DFT results

a-Ga-Zn-O (Ga:Zn = 2:1) containing an H_i defect by DD-PBE0 + transition-state theory with r2SCAN prefactors (remark: a learned potential made the glass; the activation energy is too high, to judge by measurements) -> std. dev. over samples of the defect's diffusion activation energy, q = +1, 100–400 °C 0.16 eV